freestanding Hf0.5Zr0.5O2 membrane with (111) faces and 6 cation layers, derived from the monoclinic P21/c polymorph, Hf and Zr in alternate planes, bare, doped with 1 La for Hf and 1 interstitial H per 49 Å² cell, dopants in the second cation layer by r²SCAN on r²SCAN+rVV10 geometries (remark: not checked against measurements) → ΔE_sol (host + hexagonal La2O3 + H2O → doped host + monoclinic HfO2) -0.129 eV per La, doping-induced change in the vacuum level difference (dopant-side surface minus opposite surface) -0.01 eV
freestanding HfO2 membrane with (111) faces and 6 cation layers, derived from the monoclinic P21/c polymorph, bare, La_Hf (1) with H_i (1) per 49 Å² cell, both in the first subsurface cation layer by one-shot HSE06 on r²SCAN+rVV10 orbitals and geometries (remark: not checked against measurements) → ΔE_sol (host + hexagonal La2O3 + H2O → doped host + monoclinic HfO2) -0.056 eV per La
slab model of the orthorhombic Pca21 ZrO2 (111) surface (free-standing, 6 cation layers), P along c, 1 × (+OH⁻ positive face, +H⁺ negative face), 2 La-for-Zr substitution and 1 V_O per 46 Å² surface cell, dopants in the first cation layer at the P-head face by one-shot HSE06 on r²SCAN+rVV10 orbitals and geometries (remark: not checked against measurements) → solution energy (hexagonal La2O3 consumed, monoclinic ZrO2 formed) -1.112 eV per La